DFT results

r2SCAN+rVV10 run on tetragonal (P42/nmc) phase of Hf₀.₅Zr₀.₅O₂ doped with Lu on 6.25% of cation sites, with 1.56% of the O sites vacant for charge compensation, in-plane cell vectors of the polar phase's (111) plane scaled by 0% biaxial strain, own orientation of lowest energy, one special quasi-random Hf₁₅Zr₁₅Lu₂O₆₃ cell finished: average effective coordination number of Lu = 7.5, average bond distance of Lu to its bonded neighbors = 2.280 Å, average effective coordination number of Hf = 6.6, average bond distance of Hf to its bonded neighbors = 2.137 Å, average effective coordination number of Zr = 6.8, average bond distance of Zr to its bonded neighbors = 2.159 Å
PBE0-D3(BJ)//ωB97X-D3(BJ) run on gas-phase electron-impact dissociative ionization e + Al(O₂CH)₃ → Al(O₂CH)₂⁺ + O₂CH + 2e (remark: not checked against measurements) finished: thermochemical threshold at 0 K = 11.90 eV
HSE06 run on missing O atom near the interface of noncrystalline SiO₂ with the β-Ga₂O₃(2̄01) surface, d = 1.4 Å from interface 1 into a-SiO₂, local coordination 2 × Si (remark: one site in one model; not converged with the cell's size; this method missed its lab check; includes rebonding) finished: total mass-weighted displacement, +2/0 = 19.3 amu^½ Å
r²SCAN run on Σ9 (114)[1-10] symmetric tilt grain boundary in CsCl-type RhAl (remark: not checked against measurements) finished: GB energy = 1.403 J/m^2, interfacial excess volume per unit area = 0.42 Å
ωB97M-V/SMD//B3LYP-D4 with no outer waters run on the aqueous equilibrium [Co(H2O)6]²⁺ + I⁻ ⇌ [CoI(H2O)5]⁺ + H2O (remark: this method missed its lab check; the method's mean absolute error on like measurements is 8.1 log units) finished: log K for binding at 25 °C = 3.2, standard Gibbs free energy of reaction at 25 °C = -18.3 kJ mol⁻¹
r²SCAN run on N at the coincidence interface of Mo(110) with TiN(001), one solute atom per 0.84 nm², matched at 12:10 surface cells, rotated by 26.2°, TiN strained by -1.9% and -4.1% (remark: not checked against measurements; an idealized interface, with no sites tried inside the TiN) finished: segregation energy from interstitial solution in bulk molybdenum to the energetically most favourable site (negative if bound) = -2.32 eV
transition-state theory on rev-vdW-DF2//r2SCAN+rVV10 run on low-quartz SiO₂ (0001) surface covered with geminal silanols at 9.7 OH groups per nm², etch step (*O)2SiF(OH) + HF(g) + NH3(g) → (*O)2SiF2 + H2O(g) + NH3(g) (HF replacing OH, with NH3 as the proton's relay), in-plane cell area of 1.44 nm² (remark: r2SCAN+rVV10 missed its lab check on barriers; a higher saddle may lie on the way; a lower adsorbed state, with the proton already passed, may exist; a proton is already shared or passed in the adsorbed state; the products lie above the transition state; the saddle covers only a later part of the step; the saddle may be that of another motion) finished: log10 of the rate constant in s⁻¹ for reaction from the adsorbed state at 25 °C = 1.1, log10 of the rate constant in s⁻¹ for reaction from the adsorbed state at 250 °C = 6.8, log10 of the rate constant in s⁻¹ for reaction from the adsorbed state at 600 °C = 9.8
PBEsol run on tetragonal (P42/nmc) ZrO2 with N on 3.12% of the anion sites and H on 3.12% of the anion sites, Zr₃₂O₆₀N₂H₂ supercell, cell shape and volume relaxed to zero stress (remark: not checked against measurements) finished: average high-frequency dielectric constant ε∞ = 5.80
LAK on r2SCAN geometries run on ZnO (P63mc) with Be on 2.78% of the Zn sites (1.2×10²¹ cm⁻³), periodic array of neutral dopants, at the undoped r2SCAN lattice, no spin-orbit coupling (remark: not checked against measurements) finished: VBM shift upon doping, with host-core alignment = -0.039 eV, valence-band-edge spectral weight after doping = 93 %, fraction of the valence band edge state on beryllium = 0.0 %, host-core-aligned shift of the conduction band minimum (CBM) with doping = 0.013 eV, remaining spectral weight at the bottom of the conduction band = 100 %, CBM weight on Be = 0.8 %
ωB97M-V/SMD//B3LYP-D4 run on Ge–Si oxidation by H₂O₂(aq) in SiGe modeled as the Ge(SiH₃)(OH)₂-SiH₃ cluster, 4 additional explicit water molecules, 1 M etchant, stepwise oxidation (remark: this method missed its lab check; in ωB97M-V/SMD it lies below a neighboring minimum, so is no barrier from that side) finished: ΔG(separated reactants → TS1) for Si-O formation with 2 H transfers at 25 °C = 73.3 kJ mol⁻¹
ωB97M-V//ωB97X-D3(BJ) run on gaseous NiCp(OH), name: (cyclopentadienyl)(hydroxo)nickel (remark: spin-contaminated) finished: cation relaxation energy (E_relaxed − E_neutral geometry) = -0.25 eV
HSE06 run on cubic Y2O3 in Ia-3, vacancy of Y, charge 0, spin 1/2, on the Y site with 6 O at a mean 2.28 Å, about C2 symmetry, nucleus: Y with 6 O at 2.19 to 2.61 Å, 2.61 Å from the atom with the most spin, mean of 2 alike (remark: the isotropic part lacks core polarization) finished: isotropic part of the ⁸⁹Y hyperfine tensor = 1.37 MHz, ⁸⁹Y uniaxial hyperfine constant (A∥ − a_iso)/2 = -0.22 MHz
PBEsol with spin-orbit coupling run on CuInP₂S₆-type monolayer CuInP₂S₆, relaxed from a polar start, dipole pointing up (remark: not checked against measurements; another form is lower than the polar one) finished: absolute Γ-point VBM position (referenced to the vacuum above) = -5.797 eV, E_CBM at Γ w.r.t. the vacuum above the top surface = -4.097 eV
ωB97M-V//PBE0-D3(BJ) run on gaseous GeH finished: ground-spin-state multiplicity = 2
RPBE//r2SCAN+rVV10 run on Si(111) whose top-layer Si atoms each carry one F, etch step (*Si)3SiF + FNO(g) → (*Si)2SiF2 + *Si(NO) (FNO breaking the Si-Si back bond), cell area 1.15 nm² (remark: r2SCAN+rVV10 missed its lab check on barriers; a lower path may exist; a structure isn't fully relaxed; other bonds change too; the path was followed in a higher electronic state) finished: reverse barrier = 1.73 eV
HSE06 on r2SCAN+rVV10 geometries run on polar orthorhombic (Pca21) Hf0.5Zr0.5O2 with Y on 6.25% of the cation sites and compensating vacancies on 1.56% of the O sites, (001) film at +1% biaxial strain, one quasi-random Hf15Zr15Y2O63 cell, uniform polarization reversal through the tetragonal structure (remark: not checked against measurements; the tetragonal structure is no minimum here, so the path may pass by others) finished: ferroelectric switching energy barrier = 49.7 meV per formula unit
r2SCAN+rVV10 run on vitreous Al₂SiO₅, reaction Si-O + HF → Si-F + H-O of one molecule with one Si-O bond, at one 1.72 Å bond picked for a low transition state, with the attacked Si bonded to 5 O, and the leaving O to 1 Si and 2 Al at angles of 98° and 132° to the bond, in the product (remark: a learned potential made the glass; the molecule splits at another bond first) finished: Bader effective charge of the Si being attacked = 3.25 e, atoms-in-molecules (AIM) net charge of the leaving oxygen = -1.52 e, Bader charge of the fluorine from the molecule = -0.86 e, net atomic charge of the transferred H from Bader analysis = 0.66 e
ωB97M-V/C-PCM//B3LYP-D4 run on oxidation of the Si-Si bond in the silicon cluster model Si(SiH₃)₂(OH)-SiH₃ by HOCl in aqueous solution, concerted oxidation with 3 additional explicit waters, etchant concentration 1 mol L⁻¹ (remark: this method missed its lab check; the change with temperature is unreliable) finished: log10 of the pseudo-first-order Eyring rate constant per bond in s⁻¹ at 80 °C and 1 mol/L etchant = -1.0
HSE06 band edges on the r2SCAN+rVV10 line-up run on (0001)-oriented wurtzite-type Ga₀.₆₇Sc₀.₃₃N between Mo-terminated MoN(0001) electrodes at zero bias, 8 cation planes thick, ordered alloy with zigzag chains of the rarer cation, NiAs-type MoN strained to fit the film, single domain (remark: this method missed its lab check; an interface reacted) finished: Schottky barrier for electrons ΦBn (P away from the contact) = 1.43 eV, n-type SBH (polarization into the interface) = 1.45 eV, hole SBH at the interface on the tail side of the polarization vector = 2.86 eV, Schottky barrier for holes ΦBp (P toward the contact) = 2.83 eV
PBEsol ΔSCF on r2SCAN geometries run on TaN(001)/a-Al₂O₃/TaN(001) stack with 4.8 extra O atoms per nm², Al atom (bonded to 6 O at 1.88 to 2.05 Å; 3.9 Å into the amorphous Al2O3 from the electrode's outer plane) in a stack (remark: atoms' shifts narrowly missed their lab check; one small model of the interface; the stack has a lower, rebuilt form; the oxide's binding energies are probably too high) finished: EB(Al 2p) relative to EF, calibrated to one measured peak = 75.55 eV
RPBE//rev-vdW-DF2 run on SiC adsorbed on Al-terminated γ-TiAl(110) (remark: the same calculation in rev-vdW-DF2 missed its lab check) finished: ΔEf (vs. CH₄(g), SiH₄(g), H₂(g)) = 1.06 eV
r2SCAN-D4/SMD//B3LYP-D4 run on Ge–Si oxidation by H₂SO₅(aq) in SiGe modeled as the GeH₂(SiH₃)-SiH₃ cluster, extra explicit H2O: 3, etchant: 1 M and preassociated, oxidation: single-step (remark: this method missed its lab check; ωB97M-V's barriers for Ge and SiGe are far above those from measured etch rates) finished: Gibbs free energy barrier at 25 °C (largest rise from the reactants or any preceding minimum) = 78.2 kJ mol⁻¹, log10 of the per-bond transition state theory rate in s⁻¹ at 25 °C with 1 M preformed etchant complex = -0.9
r2SCAN-D4//ωB97X-D3(BJ) run on gas-phase dissociative electron attachment e⁻ + SnMe3(CH2Ph) → SnMe3 + CH2Ph⁻ (remark: not checked against measurements) finished: thermochemical threshold at 0 K = 1.43 eV
r²SCAN run on Mo in Im3̄m, isolated 2.23 nm thick (110) slab, 10 monolayers finished: Fermi-level DOS per atom = 0.638 states/(eV atom)